At the HSE06-D3(BJ)//r2SCAN+rVV10 with a CCSD(T) cluster correction level, the etch step H(g) → H (on the site's own Si), with the surface's Si-C parted (the first reaction of H• near the Si-O back bond of (*CH2)2(*O)SiF; CH2 in place of two of the site's O neighbours) on α-cristobalite SiO₂ cut along the (101) plane and hydroxylated to 4.9 Q³ Si–OH groups per nm² (in-plane cell area of 1.63 nm²) (remark: this method missed its lab check on barriers; another bond may react more easily; semilocal DFT tends to lower or remove radicals' barriers) shows an activation barrier (from the adsorbed state) of 0.98 eV, a transition-state energy (relative to the separated reactants) of 0.91 eV and a reverse barrier of 0.76 eV.
At the HSE06-D3(BJ)//r2SCAN+rVV10 level, the reaction SiH3* → SiH2* + H* (further dissociation; following SiH3(NiPr2) → SiH3* + NiPr2*; the grafted Si is bonded to one O of the surface) on α-Al₂O₃(0001) with no adsorbates (surface supercell of 1.37 nm²) (remark: not checked against measurements) shows an activation barrier of 0.30 eV and a reverse barrier of 0.75 eV.
According to PBE0-D3(BJ) on r2SCAN+rVV10 geometries, the reaction Si-Si + CH3OH → Si-OCH3 + H-Si of one molecule with one Si-Si bond in a-Si:H supercell of composition H₁₂Si₁₀₈ (hydrogen atomic fraction 10%) (at one 2.43 Å bond picked for a low product, with the attacked Si bonded to 4 Si, and the leaving Si to 4 Si at angles of 62°, 91° and 119° to the bond) (remark: barely checked against measurements; a learned potential made the glass; other bonds change too; probably about 0.2 eV too low, to judge by coupled cluster on molecules; next to no barrier is left with zero-point energy; a higher saddle may lie on the way) has an activation barrier (from the molecule's lowest state beside the bond) of 0.18 eV.
According to HSE06-D3(BJ)//r2SCAN+rVV10, the etch step (*Ge)(*GeH)2Ge(OH) + H2O(g) → (*GeH)2Ge(OH)2 + *GeH (H2O breaking the Ge-Ge back bond) on Ge(110) with a single hydrogen atom chemisorbed on each first-layer germanium atom (in-plane cell area of 1.36 nm²) (remark: r2SCAN+rVV10 missed its lab check on barriers; a higher saddle may lie on the way; the saddle covers only part of the step) has an activation barrier (from the adsorbed state) of 1.61 eV, a transition-state energy (relative to the separated reactants) of 1.27 eV and a reverse barrier of 0.81 eV.
According to rev-vdW-DF2//r2SCAN+rVV10, the reaction O-H* + (O)2Zr(NMe2)2* → (O)3Zr(NMe2)* + HNMe2 (later ligand exchange; following O-H* + Zr(NMe2)4 → O-Zr(NMe2)3* + HNMe2 and then O-H* + O-Zr(NMe2)3* → (O)2Zr(NMe2)2* + HNMe2; the grafted Zr is bonded to three O of the surface) on hydroxylated m-HfO₂(001) slab carrying 7.6 bridging OH groups per square nanometre (simulation cell of area 1.06 nm²) (remark: r2SCAN+rVV10 missed its lab check on barriers; may be largely strain) has an activation barrier of 0.64 eV, a reverse barrier (from the adsorbed products) of 1.14 eV and an overall barrier (largest rise from any state to a later one, desorption included) of 1.08 eV.
At the RPBE//r2SCAN+rVV10 level, the etch step (*N)2(*NH)SiF + HF(g) + NH3(g) → (*N)(*NH)SiF2 + *NH + NH3(g) (HF breaking the Si-N back bond (to *N), with NH3 as the proton's relay) on β-Si3N4(0001) with 6.0 OH and 6.0 NH per nm² (1.50 nm² cell) (remark: r2SCAN+rVV10 missed its lab check on barriers; a proton is already shared or passed in the adsorbed state; the surface is metastable, as it has a lower form) shows an activation barrier (from the adsorbed state) of 1.32 eV.
At the rev-vdW-DF2 on r2SCAN+rVV10 geometries level, the reaction Se-Se + CH3OH → Se-OCH3 + H-Se of one molecule with one Se-Se bond in amorphous GeSe₂ network (at the bond with the lowest TS energy found) (remark: barely checked against measurements; a learned potential made the glass; probably about 0.2 eV too low, to judge by coupled cluster on molecules; a higher saddle may lie on the way) shows an activation barrier (from the molecule's lowest state beside the bond) of 1.57 eV.
According to HSE06-D3(BJ)//r2SCAN+rVV10 with a ωB97M-V cluster correction, the etch step (*Si)2SiH2 → the surface without it + SiH2(g) (SiH2 leaving; once the site has reacted with 1 H2) on H-terminated Si₀.₅Ge₀.₅(100)-(2×1) with one H per dimer atom (1.22 nm² surface cell, reaction at Si breaking its 2.35 Å bond, initial-state bond distances 1.49 Å (H), 1.49 Å (H), 2.35 Å (Si) and 2.35 Å (Si)) (remark: r2SCAN+rVV10 missed its lab check on barriers; no saddle was found; one random arrangement of the alloy) has an activation barrier of 4.85 eV.
At the r2SCAN+rVV10 level, the etch step *Ta + *OH + HCl(g) → *Ta-Cl + H2O(g) (HCl turning OH into H2O) on amorphous Ta₂O₅ slab with an areal density of 4.7 OH per nm² (cell area 1.27 nm²) (remark: not checked against measurements; a barrierless path may exist; a higher saddle may lie on the way; one patch of a glass that a learned potential made; the saddle covers only a later part of the step; the surface is metastable, as it has a lower form) shows an activation barrier (from the start of the path) of 0.34 eV and a transition-state energy (relative to the separated reactants) of -0.53 eV.
At the r2SCAN+rVV10 level, the reaction MeOH → OMe* + H* (dissociative adsorption) on bare InP film surface, (110) orientation (surface supercell of 1.47 nm²) (remark: this method missed its lab check on barriers) shows an activation barrier (from the adsorbed state) of 1.46 eV, a transition-state energy (relative to the separated reactants) of 0.44 eV and a reverse barrier of 0.92 eV.
At the r2SCAN+rVV10 level, the etch step CF3I(g) → CF3 (on 1 S) + I (on 1 Zn) (CF3I breaking its C-I bond) on bare zinc-blende ZnS(110) (cell area 1.22 nm²) (remark: not checked against measurements) shows an activation barrier (from the adsorbed state) of 1.93 eV, a transition-state energy (relative to the separated reactants) of 1.35 eV, a reverse barrier of 2.35 eV and an overall barrier (largest rise from any state to a later one) of 1.93 eV.
At the r2SCAN+rVV10 level, the reaction Si-N + HBr → Si-Br + H-N of one molecule with one Si-N bond in amorphous Hf₂Si₂O₅N₂ network (at the bond with the lowest TS energy found) (remark: barely checked against measurements; a learned potential made the glass; probably about 0.2 eV too low, to judge by coupled cluster on molecules; the search is unsure in glasses with a metal; the molecule may have easier ways to react; the attacked bond doesn't fully break; a higher saddle may lie on the way; includes the molecule's move from another atom, where it may react more easily) shows an activation barrier (from the molecule's lowest state beside the bond) of 0.41 eV.
According to r2SCAN+rVV10, the reaction H* + H* → H2(g) (recombinative desorption) at two neighbouring top atoms (Ga-H and Ga-H) on H-covered GaN(0001), with one Sc atom in the nearest like top site that isn't bonded to the site (H on three top atoms in four, 1.05 nm² cell) (remark: this method missed its lab check on barriers; the saddle may be that of another motion) has an activation barrier (from an intermediate) of 3.24 eV and a reverse barrier (from an intermediate) of 0.12 eV.
According to RPBE//r2SCAN+rVV10, the reaction Al(CH3)3(g) + H* → Al(CH3)2* + CH4(g) (exchange with a surface group; the two bonds swap partners) at a surface Si atom on H-covered 3C-SiC(001) 2×1 surface (surface supercell of 1.52 nm²) (remark: not checked against measurements) has an activation barrier (from the adsorbed state) of 1.43 eV, a transition-state energy (relative to the separated reactants) of 1.69 eV, a reverse barrier (from the adsorbed products) of 1.71 eV and an overall barrier (largest rise from any state to a later one, desorption included) of 1.69 eV.
According to r2SCAN on r2SCAN+rVV10 geometries, the reaction Si-O + H2S → Si-SH + H-O of one molecule with one Si-O bond in Si₃₀C₁₀O₅₅H₃₀ model of organosilicate glass (SiCOH) with a methyl-to-silicon ratio of 1:3 (at the bond with the lowest TS energy found) (remark: barely checked against measurements; the glass is a bond-switching model; probably about 0.2 eV too low, to judge by coupled cluster on molecules) has an activation barrier (from the molecule's lowest state beside the bond) of 1.65 eV.
According to PBE0-D3(BJ) on r2SCAN+rVV10 geometries, the reaction Si-CH3 + HBr → Si-Br + CH4 of one molecule with one Si-CH3 bond in porous organosilicate glass (SiCOH) with two methyl groups to three Si (modelled as Si27C18O45H54) (at the bond with the lowest transition state found) (remark: barely checked against measurements; the glass is a bond-switching model; probably about 0.2 eV too low, to judge by coupled cluster on molecules) has an activation barrier (from the molecule's lowest state beside the bond) of 1.73 eV.
At the rev-vdW-DF2 on r2SCAN+rVV10 geometries level, the reaction Al-O + H2O → Al-OH + H-O of one molecule with one Al-O bond in amorphous LaAlO₃ network (at one 1.76 Å bond picked for a low transition state and for a low product, with the attacked Al bonded to 4 O, and the leaving O to 2 Al and 1 La at angles of 95° and 121° to the bond) (remark: barely checked against measurements; a learned potential made the glass; other bonds change too; probably about 0.2 eV too low, to judge by coupled cluster on molecules; the search is unsure in glasses with a metal; includes the molecule's move from another atom, where it may react more easily; next to no barrier is left with zero-point energy; the attacked bond doesn't fully break) shows an activation barrier (from the molecule's lowest state beside the bond) of 0.04 eV.
According to HSE06-D3(BJ)//r2SCAN+rVV10, the reaction O-H* + O-SnMe(NMe2)2* → (O)2SnMe(NMe2)* + HNMe2 (later ligand exchange; following O-H* + SnMe(NMe2)3 → O-SnMe(NMe2)2* + HNMe2; the grafted Sn is bonded to one O and one OH of the surface) on hydroxylated rutile SnO₂(110) (4.7 terminal OH nm⁻², 4.7 bridging OH nm⁻²) (surface supercell of 1.29 nm²) (remark: r2SCAN+rVV10 missed its lab check on barriers; sensitive to the slab's thickness) has an activation barrier of 0.40 eV.
According to RPBE//r2SCAN+rVV10, the reaction H2(g) + CH3* → H* + CH4(g) (exchange with a surface group; the molecule's H atom bonds to the surface group's C atom, and the rest of the molecule stays on the surface) at a surface Ga atom at the trench's edge on GaAs (001) (beta2(2x4) reconstruction, otherwise clean) (neighbouring As capped by H, 2.55 nm² simulation cell) (remark: not checked against measurements) has an activation barrier (from the adsorbed state) of 1.60 eV, a transition-state energy (relative to the separated reactants) of 1.67 eV, a reverse barrier (from the adsorbed products) of 1.53 eV and an overall barrier (largest rise from any state to a later one, desorption included) of 1.67 eV.
At the rev-vdW-DF2//r2SCAN+rVV10 level, the reaction NH2* + H* → NH* + H2(g) (elimination from an adsorbed fragment; the group's H leaves with the other site's H, and its N atom bonds to that site) at two bonded surface atoms (In-NH2 and N-H) on otherwise uncovered (101̄0) surface of InN (surface supercell of 1.61 nm²) (remark: not checked against measurements; a higher saddle may lie on the way; the surface rearranged as it relaxed) shows an activation barrier of 3.75 eV and a reverse barrier (from an intermediate) of 0.72 eV.
At the r2SCAN+rVV10 level, the reaction SbH3(g) → SbH2* + H* (dissociative adsorption; SbH2 goes to the Ga atom and H to the P atom) at two bonded surface atoms (bare Ga and bare P) on clean (110)-oriented GaP surface (simulation cell of area 1.25 nm²) (remark: this method missed its lab check on barriers) shows an activation barrier (from the adsorbed state) of 1.03 eV, a transition-state energy (relative to the separated reactants) of 0.30 eV and a reverse barrier of 1.44 eV.
According to r2SCAN on r2SCAN+rVV10 geometries, the reaction Si-CH3 + CH3OH → Si-OCH3 + CH4 of one molecule with one Si-CH3 bond in hydrogenated amorphous silicon carbide (SiC:H) with 42% H (modelled as Si40C44H60) (at the bond with the lowest transition state found) (remark: barely checked against measurements; the glass is a bond-switching model; probably about 0.2 eV too low, to judge by coupled cluster on molecules) has an activation barrier (from the molecule's lowest state beside the bond) of 1.51 eV.
According to ωB97M-V//r2SCAN+rVV10, the reaction O-H* + O-Y(C5H5)2* → (O)2Y(C5H5)* + CpH (later ligand exchange; following O-H* + YCp3 → O-Y(C5H5)2* + CpH; the grafted Y is bonded to one O and one OH of the surface) on hydroxylated bixbyite Y2O3(111), with 3.1 bridging OH per nm² (1.94 nm² cell) (remark: r2SCAN+rVV10 missed its lab check on barriers) has an activation barrier of 2.07 eV and a reverse barrier (from the adsorbed products) of 0.29 eV.
At the rev-vdW-DF2//r2SCAN+rVV10 level, the reaction I* + H* → HI(g) (recombinative desorption) at the two atoms of one dimer (Ge-I and Sn-H) on otherwise Cl-passivated Ge(001)-2×1 surface (surface supercell of 2.56 nm²) (remark: r2SCAN+rVV10 missed its lab check on barriers) shows an activation barrier of 0.85 eV, a reverse barrier (from the adsorbed products) of 0.20 eV and an overall barrier (largest rise from any state to a later one, desorption included) of 1.38 eV.
According to r2SCAN+rVV10, the etch step Br(g) → Br (on the site's own Si), with the surface's Si-Si parted (the first reaction of Br• near the Si-Si chain bond of (*Si)(*SiF)SiF2; once the site has reacted with 1 F2) on Si(110) terminated with one F per outermost Si atom (cell area 1.25 nm²) (remark: this method missed its lab check on barriers; another bond may react more easily; no saddle was found; semilocal DFT tends to lower or remove radicals' barriers) has an activation barrier (from the start of the path) of 0.00 eV.
According to rev-vdW-DF2//r2SCAN+rVV10, the reaction O-H* + InCp → O-In* + CpH (first ligand exchange) on OH-covered a-InGaZnO₄ with 6.9 OH sites per nm² (simulation cell of area 1.16 nm²) (remark: r2SCAN+rVV10 missed its lab check on barriers; a higher saddle may lie on the way; one patch of a glass that a learned potential made) has an activation barrier (from the adsorbed state) of 0.57 eV, a transition-state energy (relative to the separated reactants) of -0.21 eV, a reverse barrier (from the adsorbed products) of 0.52 eV and an overall barrier (largest rise from any state to a later one, desorption included) of 0.57 eV.
According to rev-vdW-DF2//r2SCAN+rVV10, the ligand transfer F* + SiHCl(CH3)2 → H* + SiFCl(CH3)2, which hands H to a top Al atom (originally bonded to 6 F) on 6-fold site of α-AlF₃(011̄2) (cell area 1.92 nm²) (remark: r2SCAN+rVV10 missed its lab check on barriers; a higher saddle may lie on the way; a lower path may exist; the barrier may be largely the molecule's release from another site) has an activation barrier (from the adsorbed state) of 0.94 eV, a transition-state energy (relative to the separated reactants) of 0.01 eV, a reverse barrier (from the adsorbed products) of 0.81 eV and an overall barrier (largest rise from any state to a later one, desorption included) of 1.36 eV.
At the r2SCAN+rVV10 level, the etch step *Ga + *NH + HF(g) + H2O(g) → *Ga-F + *NH-H + H2O(g) (HF splitting its H-F bond over Ga and NH, with H2O as the proton's relay) on GaN(10-10), with one NH2 on each top Ga and one H on each top N (0.99 nm² cell) (remark: not checked against measurements; a lower path may exist) shows an activation barrier (from the adsorbed state) of 2.47 eV, a transition-state energy (relative to the separated reactants) of 0.91 eV and a reverse barrier (from the adsorbed products) of 0.31 eV.